Relaxed structures from a DFT study of an O vacancy near the interface of amorphous Al2O3 on ZnO(11-20)

They can include metastable forms and reference structures, such as a clean host or a free molecule. Learned potentials proposed many of the starting structures, and made any amorphous part.

A periodic cell (Al50O138Zn64, charge +1, net moment 1 μB), relaxed in r2SCAN:
252
Lattice="11.2082 0 0 0 10.4233 0 0 0 24.4161" pbc="T T T"
Zn 7.537 2.702 0.269
O 3.938 7.168 0.525
O 9.646 1.744 0.596
Zn 3.821 5.167 0.637
O 7.555 10.06 0.62
Zn 9.544 10.208 0.606
O 7.546 4.608 0.721
Zn 1.85 2.626 0.8
O 1.858 4.632 0.772
Zn 1.991 7.924 0.792
Zn 7.624 7.945 0.847
O 1.989 9.825 0.807
Zn 3.734 0.084 0.944
O 3.771 2.09 0.86
O 9.46 7.293 0.855
Zn 9.297 5.261 0.953
O 6.706 2.084 2.215
Zn 6.716 0.132 2.326
Zn 10.322 2.525 2.264
O 4.718 4.652 2.305
Zn 6.627 5.201 2.271
Zn 4.815 7.804 2.27
O 4.867 9.793 2.339
Zn 1.017 10.406 2.35
O 1.015 1.969 2.391
Zn 4.869 2.687 2.411
O 10.393 4.522 2.385
O 1.112 7.181 2.439
O 6.67 7.2 2.373
Zn 10.468 7.818 2.449
O 10.369 9.774 2.359
Zn 1.02 5.229 2.485
O 9.449 1.956 3.936
Zn 7.59 2.617 3.878
O 7.566 4.589 3.943
O 3.894 7.201 3.917
O 7.594 9.781 3.924
Zn 3.884 10.4 3.945
O 3.885 1.961 3.956
Zn 2.007 2.566 3.977
O 2.008 4.544 4.017
Zn 3.856 5.225 3.969
Zn 9.439 5.161 4.005
O 9.469 7.142 4.008
Zn 2.032 7.832 4.032
Zn 7.603 7.795 3.987
O 2.008 9.801 3.983
Zn 9.457 10.403 3.97
O 6.689 1.94 5.54
Zn 10.399 2.553 5.546
O 4.826 9.756 5.54
O 1.059 1.933 5.588
Zn 4.824 2.578 5.568
O 10.408 4.529 5.605
O 4.8 4.554 5.57
Zn 1.062 5.166 5.623
Zn 6.668 5.178 5.567
O 1.077 7.143 5.622
O 6.683 7.157 5.62
Zn 4.817 7.781 5.563
Zn 10.414 7.765 5.608
O 10.39 9.745 5.594
Zn 1.044 10.381 5.581
Zn 6.69 10.383 5.558
Zn 3.838 10.378 7.109
O 3.881 1.932 7.181
O 9.486 1.905 7.187
Zn 7.622 2.536 7.16
Zn 2.011 2.552 7.179
O 2.013 4.525 7.23
O 7.61 4.514 7.178
Zn 3.883 5.146 7.204
Zn 9.485 5.12 7.233
O 3.893 7.121 7.187
O 9.488 7.101 7.224
Zn 2.026 7.745 7.23
Zn 7.628 7.739 7.23
O 1.988 9.722 7.185
O 7.631 9.719 7.193
Zn 9.495 10.353 7.236
O 4.801 9.715 8.664
O 6.715 1.829 8.804
O 1.096 1.892 8.812
Zn 4.856 2.508 8.781
Zn 10.427 2.494 8.793
O 4.841 4.483 8.81
Zn 6.694 5.152 8.785
Zn 10.432 7.715 8.813
Zn 4.826 7.753 8.807
Zn 1.098 10.335 8.815
Zn 6.631 10.302 8.751
O 10.426 4.471 8.855
Zn 1.083 5.115 8.853
O 1.091 7.098 8.866
O 6.719 7.145 8.909
O 10.429 9.695 8.866
Zn 2.121 2.524 10.34
O 7.656 4.424 10.325
O 9.505 1.744 10.409
O 3.978 1.879 10.436
Zn 7.656 2.448 10.39
Zn 3.91 5.065 10.436
O 3.919 7.023 10.394
O 9.509 7.081 10.443
Zn 2.1 7.72 10.412
O 2.084 9.69 10.385
Zn 3.968 10.304 10.386
O 2.023 4.499 10.468
Zn 9.508 5.074 10.493
Zn 7.637 7.77 10.515
Zn 9.556 10.191 10.548
O 5.374 9.411 11.348
Zn 10.546 2.369 11.92
O 1.224 1.788 11.986
Zn 6.816 5.037 12
Zn 4.904 7.678 11.999
O 6.782 1.8 12.11
Zn 4.876 2.444 12.106
O 10.545 4.336 12.066
O 4.922 4.471 12.095
Zn 10.492 7.612 12.059
Zn 1.244 10.211 12.092
Zn 1.157 5.146 12.18
O 1.253 7.189 12.229
O 10.549 9.601 12.2
O 6.787 7.002 12.251
Zn 6.519 10.257 12.544
O 8.062 4.129 13.127
O 8.088 9.262 13.147
O 9.298 6.515 13.23
O 2.797 9.435 13.175
O 2.496 4.217 13.303
O 9.355 1.526 13.421
O 3.615 1.669 13.428
Al 2.073 2.506 13.402
Al 7.807 2.454 13.442
O 3.817 6.781 13.392
Al 2.366 7.773 13.542
Al 4.04 5.02 13.603
Al 7.903 7.541 13.56
Al 9.716 4.821 13.652
Al 9.63 9.962 13.887
Al 3.753 0.098 14.203
O 0.672 2.864 14.375
O 0.263 5.521 14.354
O 5.481 10.164 14.363
O 11.185 0.281 14.601
O 6.847 2.023 14.841
Al 10.459 1.967 14.842
O 10.002 8.376 14.816
O 4.92 4.185 14.871
O 9.572 3.685 15.07
Al 11.19 7.069 15.121
O 1.425 8.134 15.057
O 7.554 7.375 15.317
Al 6.807 0.309 15.406
Al 1.311 4.319 15.384
O 8.567 10.381 15.504
O 2.641 0.273 15.655
O 2.777 5.54 15.684
Al 1.035 9.838 15.705
Al 6.196 3.25 15.955
O 2.466 3.021 16.073
Al 3.805 4.141 16.306
O 6.883 4.898 16.255
O 4.99 7.743 16.326
Al 9.023 7.847 16.252
Al 6.349 6.579 16.416
O 10.167 1.816 16.599
O 10.336 6.696 16.618
Al 9.95 3.571 16.807
O 4.724 2.648 16.922
O 0.32 4.396 16.892
Al 3.2 1.565 16.959
Al 3.456 6.734 16.982
O 6.328 0.093 17.064
Al 9.475 0.198 17.094
O 11.161 9.757 17.198
O 7.322 2.784 17.355
O 4.549 5.367 17.494
O 1.747 6.814 17.726
O 8.758 8.827 17.675
Al 5.036 9.122 17.678
O 3.93 0.063 17.882
Al 7.431 4.623 17.934
Al 0.178 5.923 17.991
O 7.216 6.63 17.999
Al 7.032 1.298 18.235
O 9.197 4.473 18.162
O 3.9 7.877 18.426
O 2.149 1.584 18.484
O 8.681 0.758 18.614
O 2.801 4.152 18.923
Al 7.628 8.125 18.88
Al 11.128 9.04 18.864
Al 1.33 3.065 19.134
Al 4.515 4.535 19.09
O 10.694 7.319 19.125
O 6.273 4.201 19.247
Al 2.375 7.641 19.162
O 6.172 9.132 19.154
Al 2.84 0.135 19.252
O 1.652 9.234 19.318
O 10.866 2.405 19.355
O 0.399 4.766 19.416
Al 9.978 3.972 19.758
O 6.293 1.501 19.92
Al 9.694 1.278 20.095
O 10.401 9.965 20.181
O 8.652 2.796 20.312
Al 6.982 3.16 20.538
O 2.19 6.643 20.509
O 8.175 7.756 20.503
Al 5.751 10.281 20.471
Al 2.334 4.809 20.716
Al 9.814 6.977 20.658
O 3.945 10.307 20.681
O 4.202 4.748 20.831
O 1.754 3.05 20.908
O 9.489 5.25 20.921
O 6.889 4.402 21.824
O 11.047 7.672 21.772
O 6.665 9.669 21.854
O 1.393 0.16 22.024
O 10.143 1.175 21.971
Al 10.884 9.921 21.96
Al 5.3 5.096 22.147
Al 7.114 7.8 22.131
Al 1.647 1.964 22.232
O 5.469 6.857 22.155
Al 1.611 7.112 22.163
O 1.83 5.288 22.398
Al 3.149 10.118 22.363
Al 8.664 4.953 22.522
O 2.943 8.281 22.548
O 3.307 1.58 22.736
O 8.492 6.807 22.788
O 8.792 3.307 23.112
Al 10.115 2.26 23.38
Al 4.586 7.929 23.424
O 0.67 2.739 23.525
O 4.634 4.178 23.532
O 10.159 9.236 23.452
O 6.13 1.581 23.647
O 10.299 5.334 23.614
Al 10.217 7.381 23.573
O 4.525 9.816 23.592
Al 6.367 10.171 23.629
Al 4.558 2.401 23.692
Al 0.84 5.118 23.804
O 6.399 8.256 23.822
O 0.868 7.012 23.929

A periodic cell (Al50O138Zn64, charge +1, net moment 1 μB), relaxed in r2SCAN:
252
Lattice="11.2082 0 0 0 10.4233 0 0 0 24.4161" pbc="T T T"
Zn 7.542 2.701 0.269
O 3.941 7.167 0.52
O 9.657 1.743 0.587
Zn 3.823 5.168 0.634
O 7.561 10.06 0.621
Zn 9.551 10.206 0.598
O 7.55 4.607 0.718
Zn 1.858 2.627 0.798
O 1.863 4.627 0.766
O 9.465 7.286 0.843
Zn 1.991 7.918 0.784
Zn 7.63 7.942 0.845
O 1.992 9.821 0.799
Zn 3.735 0.083 0.945
O 3.778 2.09 0.859
Zn 9.303 5.257 0.943
O 6.711 2.082 2.208
Zn 6.72 0.13 2.327
Zn 10.326 2.522 2.26
O 4.721 4.652 2.301
Zn 6.631 5.2 2.268
Zn 4.818 7.803 2.267
O 4.87 9.792 2.336
Zn 1.019 10.4 2.345
O 1.019 1.964 2.383
Zn 4.874 2.687 2.412
O 10.396 4.519 2.377
O 1.114 7.18 2.433
O 6.673 7.198 2.369
Zn 10.47 7.814 2.439
O 10.37 9.77 2.353
Zn 1.023 5.228 2.478
O 9.452 1.952 3.929
Zn 7.594 2.615 3.873
O 7.568 4.586 3.939
O 3.896 7.198 3.912
O 7.596 9.778 3.922
Zn 3.884 10.398 3.943
O 3.885 1.958 3.95
Zn 2.008 2.562 3.973
O 2.008 4.541 4.011
Zn 3.856 5.223 3.966
Zn 9.443 5.158 4
O 9.471 7.139 3.999
Zn 2.033 7.829 4.028
Zn 7.606 7.792 3.984
O 2.009 9.799 3.979
Zn 9.46 10.399 3.967
O 6.689 1.937 5.53
Zn 10.399 2.548 5.542
O 4.825 9.752 5.537
O 1.06 1.93 5.582
Zn 4.824 2.575 5.564
O 10.408 4.525 5.599
O 4.799 4.552 5.567
Zn 1.063 5.162 5.621
Zn 6.669 5.175 5.564
O 1.078 7.139 5.616
O 6.683 7.153 5.612
Zn 4.818 7.777 5.561
Zn 10.415 7.761 5.601
O 10.389 9.742 5.593
Zn 1.044 10.377 5.58
Zn 6.689 10.38 5.555
Zn 7.623 2.531 7.15
Zn 3.834 10.373 7.107
O 3.878 1.927 7.172
O 9.486 1.899 7.18
Zn 2.009 2.548 7.177
O 2.011 4.521 7.23
O 7.61 4.509 7.172
Zn 3.881 5.143 7.201
Zn 9.486 5.115 7.23
O 3.893 7.118 7.182
O 9.487 7.096 7.214
Zn 2.025 7.74 7.227
Zn 7.628 7.735 7.224
O 1.983 9.718 7.185
O 7.627 9.715 7.189
Zn 9.492 10.346 7.238
O 4.794 9.712 8.664
Zn 6.626 10.298 8.748
O 6.71 1.825 8.788
O 1.093 1.887 8.807
Zn 4.851 2.503 8.773
Zn 10.425 2.486 8.79
O 4.836 4.478 8.809
Zn 6.69 5.145 8.779
Zn 4.823 7.75 8.807
Zn 10.433 7.711 8.804
Zn 1.087 10.33 8.814
O 10.425 4.464 8.851
Zn 1.082 5.108 8.856
O 1.091 7.091 8.86
O 6.714 7.138 8.895
O 10.418 9.69 8.873
Zn 2.108 2.511 10.346
O 7.646 4.42 10.325
O 9.505 1.737 10.403
O 3.968 1.877 10.422
Zn 7.657 2.443 10.37
Zn 3.906 5.063 10.434
O 3.917 7.018 10.392
O 9.504 7.067 10.422
Zn 2.098 7.718 10.409
O 2.06 9.689 10.391
Zn 3.943 10.302 10.381
O 2.021 4.488 10.477
Zn 9.502 5.063 10.489
Zn 7.634 7.743 10.507
Zn 9.552 10.185 10.566
O 5.329 9.415 11.363
Zn 10.539 2.362 11.927
O 1.221 1.784 11.995
Zn 6.802 5.043 11.998
Zn 10.488 7.6 12.036
Zn 4.89 7.676 12.011
O 6.772 1.802 12.077
Zn 4.868 2.437 12.09
O 10.535 4.333 12.064
O 4.9 4.468 12.106
Zn 1.21 10.204 12.104
Zn 1.145 5.138 12.173
O 6.788 7.007 12.228
O 1.24 7.173 12.203
O 10.52 9.576 12.225
Zn 6.508 10.256 12.524
O 8.045 4.142 13.136
O 9.308 6.522 13.214
O 8.052 9.269 13.175
O 2.758 9.422 13.183
O 9.338 1.547 13.401
O 3.611 1.668 13.414
Al 2.064 2.497 13.427
Al 7.789 2.458 13.414
O 2.465 4.228 13.362
O 3.781 6.784 13.389
Al 2.313 7.759 13.546
Al 9.709 4.823 13.65
Al 4.026 5.032 13.61
Al 7.902 7.535 13.567
Al 9.585 9.918 13.952
Al 3.746 0.087 14.178
O 5.469 10.161 14.343
O 0.639 2.861 14.364
O 0.235 5.546 14.363
O 11.153 0.258 14.592
O 6.785 2.029 14.786
Al 10.43 1.951 14.828
O 4.929 4.238 14.893
O 9.838 8.348 14.937
O 1.33 8.13 15.031
O 9.566 3.696 15.078
Al 11.068 7.083 15.145
Al 1.331 4.345 15.325
O 7.466 7.265 15.255
Al 6.801 0.314 15.374
O 8.566 0.068 15.503
O 2.64 0.274 15.632
O 2.783 5.56 15.705
Al 1.036 9.841 15.69
Al 6.143 3.226 15.918
O 2.483 3.019 16.001
Al 3.788 4.164 16.323
O 4.939 7.735 16.32
O 6.879 4.836 16.375
Al 6.293 6.531 16.431
Al 8.832 7.66 16.438
O 10.225 1.832 16.603
O 10.284 6.617 16.662
Al 10.061 3.585 16.775
Al 3.188 1.565 16.929
O 4.699 2.673 16.933
O 0.402 4.411 16.883
Al 3.458 6.76 16.991
O 6.326 10.422 17.023
Al 9.525 0.208 17.079
O 0.039 9.814 17.197
O 7.262 2.596 17.298
O 4.594 5.409 17.495
O 1.766 6.854 17.732
O 8.95 8.921 17.714
Al 5.042 9.113 17.666
O 7.403 6.985 17.757
O 3.933 0.063 17.865
Al 7.482 4.248 17.905
Al 0.219 5.935 17.99
O 9.211 4.361 18.14
Al 7.008 1.155 18.253
O 2.16 1.6 18.462
O 3.934 7.886 18.474
O 8.691 0.763 18.621
Al 11.104 9.044 18.827
O 2.829 4.168 18.891
Al 7.713 8.312 18.881
Al 1.351 3.074 19.127
Al 4.549 4.532 19.069
O 10.724 7.312 19.129
Al 2.835 0.14 19.232
O 6.315 4.17 19.231
Al 2.389 7.668 19.18
O 6.206 9.232 19.162
O 1.645 9.247 19.329
O 10.897 2.391 19.398
O 0.408 4.757 19.395
Al 9.999 3.954 19.759
O 6.291 1.5 19.939
Al 9.703 1.268 20.099
O 10.402 9.955 20.183
O 8.658 2.793 20.31
O 2.203 6.639 20.508
O 8.186 7.783 20.487
Al 5.727 10.303 20.511
Al 6.991 3.137 20.566
Al 9.82 6.978 20.645
Al 2.376 4.815 20.712
O 3.927 10.319 20.683
O 4.24 4.746 20.808
O 1.804 3.06 20.893
O 9.493 5.247 20.9
O 6.895 4.404 21.82
O 11.052 7.655 21.773
O 6.665 9.674 21.865
O 1.388 0.176 22.033
O 10.135 1.169 21.974
Al 10.888 9.922 21.956
Al 5.312 5.101 22.147
O 5.472 6.862 22.148
Al 7.119 7.806 22.125
Al 1.657 1.98 22.221
Al 1.615 7.103 22.162
O 1.856 5.28 22.394
Al 3.138 10.121 22.368
Al 8.675 4.954 22.509
O 2.941 8.283 22.546
O 3.308 1.585 22.741
O 8.495 6.804 22.768
O 8.79 3.305 23.102
Al 10.117 2.264 23.373
Al 4.588 7.931 23.421
O 10.168 9.229 23.448
O 0.671 2.771 23.504
O 4.638 4.18 23.525
O 6.134 1.582 23.639
O 10.303 5.327 23.597
Al 10.228 7.374 23.562
O 4.526 9.816 23.589
Al 6.369 10.17 23.637
Al 4.563 2.403 23.693
Al 0.846 5.09 23.787
O 6.402 8.253 23.821
O 0.875 6.994 23.925

A periodic cell (Al50O138Zn64, charge +2), relaxed in r2SCAN:
252
Lattice="11.2082 0 0 0 10.4233 0 0 0 24.4161" pbc="T T T"
Zn 7.532 2.702 0.25
O 3.936 7.165 0.522
O 9.654 1.742 0.593
Zn 3.817 5.165 0.627
O 7.559 10.057 0.613
Zn 9.547 10.208 0.599
O 7.549 4.601 0.722
Zn 1.851 2.621 0.794
O 1.857 4.625 0.769
Zn 1.989 7.918 0.78
Zn 7.626 7.938 0.837
O 1.992 9.818 0.805
Zn 3.737 0.081 0.932
O 3.771 2.087 0.859
Zn 9.3 5.255 0.948
O 9.46 7.286 0.855
O 6.7 2.082 2.218
Zn 6.711 0.132 2.303
Zn 10.322 2.527 2.256
O 4.714 4.654 2.303
Zn 6.622 5.202 2.257
Zn 4.811 7.803 2.256
O 4.865 9.791 2.337
Zn 1.016 10.406 2.336
O 1.014 1.968 2.391
Zn 4.864 2.689 2.403
O 10.395 4.521 2.389
O 1.111 7.18 2.437
O 6.666 7.198 2.368
Zn 10.469 7.816 2.44
O 10.371 9.772 2.358
Zn 1.022 5.229 2.473
O 9.446 1.963 3.938
Zn 7.589 2.627 3.862
O 7.564 4.596 3.941
O 3.892 7.206 3.917
O 7.598 9.78 3.905
Zn 3.878 10.405 3.925
O 3.882 1.965 3.96
Zn 2.006 2.571 3.968
O 2.007 4.548 4.017
Zn 3.852 5.231 3.957
Zn 9.438 5.168 3.994
O 9.466 7.147 4.011
Zn 2.028 7.835 4.022
Zn 7.603 7.794 3.969
O 2.005 9.805 3.983
Zn 9.456 10.411 3.953
O 6.689 1.948 5.545
Zn 10.399 2.569 5.532
Zn 6.66 5.203 5.545
O 4.824 9.772 5.54
Zn 6.687 10.396 5.499
O 1.056 1.944 5.592
Zn 4.822 2.591 5.558
O 10.402 4.542 5.608
O 4.798 4.566 5.572
Zn 1.058 5.174 5.609
O 1.069 7.15 5.621
O 6.678 7.18 5.62
Zn 4.809 7.794 5.552
Zn 10.411 7.778 5.596
O 10.369 9.759 5.601
Zn 1.019 10.395 5.552
Zn 7.64 2.585 7.125
Zn 3.772 10.395 7.056
O 3.877 1.943 7.183
O 9.49 1.93 7.197
Zn 2.004 2.571 7.175
O 2.004 4.54 7.232
O 7.616 4.55 7.165
Zn 3.869 5.166 7.186
Zn 9.492 5.156 7.223
O 3.888 7.138 7.187
O 9.484 7.136 7.234
Zn 2.015 7.744 7.222
Zn 7.625 7.756 7.219
O 1.947 9.722 7.168
O 7.626 9.742 7.191
Zn 9.492 10.384 7.23
Zn 6.431 0.043 8.469
O 4.718 9.722 8.638
O 1.098 1.9 8.826
O 6.712 1.905 8.797
Zn 10.446 2.54 8.778
Zn 4.817 2.553 8.786
O 4.819 4.514 8.813
Zn 6.672 5.133 8.754
Zn 10.43 7.73 8.817
Zn 4.811 7.761 8.809
Zn 1.129 10.347 8.804
O 10.427 4.507 8.856
Zn 1.094 5.136 8.856
O 1.084 7.121 8.879
O 6.708 7.155 8.901
O 10.413 9.72 8.885
O 7.649 4.486 10.339
O 9.528 1.802 10.429
O 3.984 1.878 10.44
Zn 2.125 2.529 10.361
Zn 7.658 2.485 10.399
O 3.92 7.039 10.406
Zn 2.098 7.731 10.425
O 2.082 9.704 10.398
Zn 3.981 10.304 10.403
O 2.024 4.504 10.471
Zn 3.905 5.083 10.454
Zn 9.537 5.061 10.51
O 9.507 7.106 10.456
Zn 7.593 7.34 10.57
Zn 9.956 10.355 10.618
O 5.423 9.403 11.309
O 1.243 1.785 12.011
Zn 10.578 2.411 11.978
Zn 4.887 7.708 12.018
O 6.797 1.788 12.1
Zn 4.879 2.426 12.118
O 10.563 4.36 12.077
O 4.905 4.451 12.103
Zn 6.786 4.971 12.071
Zn 10.5 7.593 12.093
Zn 1.179 5.149 12.191
O 1.26 7.189 12.239
O 10.618 9.584 12.239
Zn 1.326 10.22 12.151
O 6.753 6.956 12.309
Zn 6.52 10.24 12.56
O 8.094 4.093 13.119
O 8.122 9.243 13.092
O 9.278 6.494 13.209
O 2.845 9.408 13.183
O 2.496 4.209 13.315
O 9.371 1.508 13.42
O 3.628 1.647 13.435
Al 7.821 2.426 13.448
Al 2.091 2.498 13.45
O 3.82 6.772 13.394
Al 4.036 5.016 13.622
Al 7.911 7.54 13.579
Al 2.37 7.757 13.563
Al 9.728 4.818 13.676
Al 9.633 9.946 13.914
Al 3.775 0.083 14.225
O 0.654 2.866 14.368
O 0.257 5.528 14.368
O 5.506 10.148 14.359
O 11.191 0.268 14.617
O 6.844 2.018 14.838
O 9.985 8.345 14.819
Al 10.458 1.954 14.86
O 4.93 4.183 14.875
O 9.572 3.675 15.086
O 1.427 8.139 15.066
Al 11.2 7.069 15.156
O 7.542 7.368 15.32
Al 6.812 0.31 15.419
Al 1.309 4.316 15.391
O 8.57 10.377 15.49
O 2.652 0.265 15.656
O 2.779 5.536 15.682
Al 1.043 9.838 15.732
O 2.481 3.004 16.025
Al 6.205 3.248 15.963
Al 3.809 4.138 16.311
O 6.895 4.894 16.255
O 4.983 7.747 16.322
Al 9.008 7.808 16.273
Al 6.33 6.566 16.425
O 10.167 1.798 16.608
O 10.334 6.677 16.634
Al 9.955 3.554 16.827
O 4.727 2.65 16.927
O 0.332 4.378 16.904
Al 3.21 1.561 16.961
Al 3.458 6.736 16.987
O 6.33 0.097 17.07
Al 9.47 0.176 17.104
O 11.162 9.743 17.206
O 7.333 2.779 17.353
O 4.568 5.374 17.483
O 1.748 6.815 17.725
O 8.753 8.828 17.667
Al 5.036 9.118 17.686
O 3.933 0.061 17.882
Al 7.444 4.622 17.936
Al 0.184 5.915 18.009
O 7.23 6.635 17.989
Al 7.037 1.299 18.245
O 9.208 4.472 18.169
O 3.905 7.87 18.429
O 2.146 1.58 18.467
O 8.681 0.749 18.62
O 2.809 4.146 18.891
Al 7.628 8.129 18.884
Al 11.136 9.034 18.877
Al 1.334 3.061 19.126
Al 4.522 4.533 19.083
O 10.695 7.315 19.129
O 6.281 4.201 19.241
Al 2.38 7.641 19.166
O 6.173 9.133 19.155
Al 2.842 0.138 19.254
O 1.659 9.234 19.318
O 10.867 2.404 19.35
O 0.413 4.762 19.429
Al 9.983 3.967 19.768
O 6.293 1.503 19.922
Al 9.697 1.275 20.097
O 10.403 9.962 20.184
O 8.654 2.793 20.311
Al 6.984 3.16 20.54
O 2.191 6.64 20.507
O 8.175 7.753 20.502
Al 5.752 10.282 20.474
Al 2.33 4.806 20.706
Al 9.812 6.975 20.664
O 3.945 10.308 20.68
O 4.199 4.745 20.819
O 1.771 3.041 20.892
O 9.49 5.247 20.923
O 6.887 4.402 21.822
O 11.049 7.669 21.773
O 6.667 9.667 21.853
O 1.393 0.161 22.022
O 10.148 1.174 21.971
Al 10.887 9.918 21.963
Al 5.295 5.095 22.139
O 5.466 6.856 22.15
Al 7.112 7.797 22.129
Al 1.649 1.965 22.225
Al 1.611 7.104 22.163
O 1.828 5.278 22.39
Al 3.147 10.115 22.361
Al 8.661 4.951 22.522
O 2.939 8.277 22.548
O 3.304 1.578 22.739
O 8.493 6.806 22.787
O 8.787 3.301 23.107
Al 10.116 2.263 23.376
Al 4.584 7.926 23.418
O 0.671 2.755 23.515
O 4.633 4.177 23.527
O 10.166 9.232 23.456
O 6.128 1.578 23.647
O 10.296 5.325 23.613
Al 10.222 7.375 23.572
O 4.525 9.813 23.587
Al 6.368 10.168 23.623
Al 4.557 2.4 23.689
Al 0.837 5.094 23.793
O 6.396 8.252 23.82
O 0.868 6.996 23.928
